Calculated properties

With BEEF-vdW on rev-vdW-DF2 geometries, we obtain for an ordered monolayer of the phosphonic acid C11H23O3P (R-PO(OH)2 → RPO3H* + ½ H2, R = undec-10-enyl) on bare Ir(111) (4.49 molecules per nm², 2 per cell) (remark: not checked against measurements; a thicker slab probably binds a little more strongly) a grafting energy per molecule from the vapour onto the ungrafted surface (favourable when negative) of -1.26 eV.

Calculations on solid Pt(C10H5F7NO)2 (C10H5F7NO has SMILES [O-]C(=Cc1ccccn1)C(F)(F)C(F)(F)C(F)(F)F) (molecular crystal, sp. gr. P21/c, Z(primitive) = 2, assumed isotypic with the Pd analogue) with PBE0-D4//rev-vdW-DF2 (remark: the same calculation in rev-vdW-DF2 missed its lab check on differences between like compounds) yield a ΔH_subl at T = 298 K of 148.1 kJ/mol.

With G0W0@ωB97X-D3(BJ)//ωB97X-D3(BJ), we obtain for gaseous IrCl (name: iridium monochloride) (remark: not checked against measurements) an E_B of occupied level 1 (numbered from the HOMO, degenerate levels grouped) of 8.7 eV, an E_B of occupied level 2 (numbered from the HOMO, degenerate levels grouped) of 8.7 eV, an E_B of occupied level 3 (numbered from the HOMO, degenerate levels grouped) of 9.3 eV, an E_B of occupied level 4 (numbered from the HOMO, degenerate levels grouped) of 9.6 eV, an E_B of occupied level 5 (numbered from the HOMO, degenerate levels grouped) of 9.7 eV and an E_B of occupied level 6 (numbered from the HOMO, degenerate levels grouped) of 10.0 eV.

With LDA on r2SCAN+rVV10 geometries, we obtain for an isolated slab of 6 cation layers cut parallel to the (100) plane of β-Ga2O3 (space group C2/m) (indexed on a 12.2 × 3.0 × 5.8 Å cell, 2×1 cell, bare, doped with 1 Sn for Ga and 1 N for O per 35 Å² cell, dopants in the middle layers) (remark: not checked against measurements) a solution energy (taking up rutile SnO2 and NH3 and giving off β-Ga2O3 and H2O) of 1.784 eV per Sn and an absolute value of the change in the vacuum potential jump on dopant incorporation of 0.16 eV.

With r2SCAN-D4/SMD//B3LYP-D4, we obtain for the aqueous oxidation of the Si-Ge bond of SiH-Ge at a corner of a ten-atom cage cut from silicon and capped with H, as on a (111) face, with Si elsewhere (a cluster model of SiGe) by peracetic acid (one-step oxidation, [etchant] = 1 M, 3 extra explicit H2O) (remark: this method missed its lab check; the change with temperature is unreliable; ωB97M-V's barriers for Ge and SiGe are far above those from measured etch rates) a log10 of the Eyring rate constant per bond (s⁻¹) at 80 °C and 1 M etchant of -0.5.

With RPBE//r2SCAN+rVV10, we obtain for reconstructed F/NH-containing amorphous Si3N4 with 5.2 nm⁻² of N each substituted by 3 F (1.16 nm² supercell) (remark: a rebuilt layer, which a real surface needn't reach; one patch of a glass that a learned potential made) a shift of the vacuum level from the unmodified surface, relative to the potential deep in the slab of 0.99 eV.

Calculations on a vacuum-separated ZrO2 (001) slab containing 6 cation planes and constructed from the non-centrosymmetric orthorhombic structure (space group Pca2_1) (P along [001], 1×2 supercell, 2 each of OH⁻ on the (+) polar surface and H⁺ on the (−) polar surface, Zr-site doping with 2 La plus 1 O vacancy per 53 Å² supercell, La in cation layer 1 counted from the (−) surface) with LDA on r2SCAN+rVV10 geometries (remark: the same calculation in r2SCAN+rVV10 missed its lab check; the doped film is only metastable with the dopants in the middle; includes a rearrangement of a face with the dopants in the middle) yield a seg. energy w.r.t. mid-film (negative means favorable) of -0.715 eV per La.

With DD-PBE0 on HSE06 geometries, we obtain for a substitutional Ni impurity at the Hf site in hafnon (HfSiO4) (charge -1, spin 3/2, about Cs symmetry, nucleus: Ni with 6 O at 1.99 to 2.13 Å, part of the defect and with the most spin) (remark: transition-metal guests' couplings missed their lab check; much of the isotropic part may be the PAW potential's error; the orbital term is left out, and may be large) a ⁶¹Ni isotropic hyperfine coupling constant a_iso of 74.5 MHz.

With HSE06-D3(BJ)//r2SCAN+rVV10 with a CCSD(T) cluster correction, we obtain for the reaction (O)2Sn(NMe2)2* + H2O → (O)2Sn(NMe2)(OH)* + HNMe2 (co-reactant's ligand exchange; following O-H* + Sn(NMe2)4 → O-Sn(NMe2)3* + HNMe2 and then O-H* + O-Sn(NMe2)3* → (O)2Sn(NMe2)2* + HNMe2; the grafted Sn is bonded to two O of the surface) on a-SiO2 (4.1 OH/nm²) (cell area 1.45 nm²) (remark: r2SCAN+rVV10 missed its lab check on barriers; one patch of a glass that a learned potential made) an E(TS) − E(adsorbed reactants) of 0.58 eV, an E(TS) − E(separated reactants) of -0.10 eV, a reverse barrier from the adsorbed products of 1.39 eV and an overall barrier for reaction and desorption, taken as the largest uphill energy difference from any earlier to any later state of 1.53 eV.

Calculations on the uncharged aqueous species [Pt(C2H4NO2)(OH)(H2O)] (square planar, singlet, ligand bound by 1 amine N and 1 carboxyl O; ligand, in any protonation state: glycinate) with B3LYP-D4/C-PCM with no outer waters yield a Pt-N(amino) bond length of 2.023 angstrom, a platinum–carboxyl oxygen bond length of 2.054 angstrom, a Pt–O distance to the hydroxido ligand of 2.004 angstrom and a length of the Pt–O(aqua) bond of 2.097 angstrom.

Calculations on Si–Si bond rupture on H₂O attack in aqueous medium (silicon represented by the cluster Si(OH)3–SiH2F) (+3 explicit H2O, pure H2O, associative) with DLPNO-CCSD(T)/CBS//B3LYP-D4 plus ωB97M-V/SMD solvation (remark: this method missed its lab check) yield a G(product complex) − G(separated reactants) at 25 °C of -104.2 kJ/mol.

Calculations on Zn substituted at the Ta position in non-crystalline Ta39Al14N47 (sample mean, one value per site) with PBEsol on r2SCAN geometries (remark: not checked against measurements; a learned potential made the glass) yield an E_sub (vs. bulk Zn and bulk Ta) of 2.16 eV.

Calculations on a substitutional Tc impurity at the Mg site in cubic MgO [Fm-3m] (charge 0, spin 1/2, about D4h symmetry, nucleus: Tc with 6 O at 2.15 to 2.21 Å, part of the defect and with the most spin) with HSE06 (remark: transition-metal guests' couplings missed their lab check; the orbital term is left out, and may be large) yield a ⁹⁹Tc principal hyperfine coupling constant of smallest magnitude of -229 MHz, a principal value of A(⁹⁹Tc) second largest in magnitude of -229 MHz, a ⁹⁹Tc HFC tensor principal component (largest in magnitude) of -626 MHz and a core-polarization correction to a_iso(⁹⁹Tc) of -70.6 MHz.

Calculations on GaN (wurtzite), Mg content 16.7% and Ta content 8.33% of cation sites (zero external stress, single Ga36Mg8Ta4N48 SQS cell, lowest-lying free (unconstrained) switching path found, 48-f.u. cell) with r2SCAN+rVV10 (remark: not checked against measurements) yield a ΔE_sw (switching barrier) of 105.1 meV per formula unit.

Calculations on a free-standing (101) slab of tetragonal (P42/nmc) HfO2 with 5 cation layers (top and bottom surfaces each with 3 HCl added per 45 Å², Miller indices of the 3.6 × 3.6 × 5.2 Å cell) with r2SCAN+rVV10 (remark: not checked against measurements; the bare film is only metastable; it may have no barrier to the lower form; some molecules are loosely bound and turn easily; sensitive to the arrangement of H; only metastable) yield an IP − IP_bare (each from the bulk valence band edge and averaged over both faces) of 0.84 eV.

Calculations on Ti5Si3 [P63/mcm] (Mn5Si3-type structure, in shear on (01-10) along [0001], other stresses relaxed) with r2SCAN yield a strain along the plane normal under 21% shear of 2.1 %, a strain along the plane normal under 22.8% shear of 2.4 %, a strain along the plane normal under 24.5% shear of 2.6 %, a strain along the plane normal under 25.4% shear of 2.7 %, a strain along the plane normal under 26.2% shear of 2.5 % and a strain along the plane normal under 28% shear of 2.3 %.